DFT results

Q: What does DFT (r2SCAN) give for P replacing Al (PAl) in cubic aluminum antimonide [F-43m] (q = +1, spin S = 1/2)?
A: The distance from P to Sb (the nearest Sb) is 2.67 Å, the stretching force constant between P and Sb (the nearest Sb) is 3.3 eV/Å², the distance from P to Sb (the 2nd to 4th nearest Sb) is 2.69 Å and the stretching force constant between P and Sb (the 2nd to 4th nearest Sb) is 2.7 eV/Å².